Task: estimate the LAK on r2SCAN geometries result for an O atom (bonded to 1 Ga and 2 Zn; 3.09 Å from the defect) at interstitial H (charge -1; as H on metal; nearest metals Ga at 1.7 Å, Zn at 1.8 Å, Zn at 2.1 Å, Zn at 3.3 Å and Ga at 3.7 Å) in amorphous InGaZnO4 of low density (5.53 g/cm³) (remark: such values missed their lab check; a learned potential made the glass; usually not the lowest form at this charge; includes a lasting rearrangement of the glass).
Answer: electric quadrupole coupling constant C_Q of the O-17 nucleus 4.40 MHz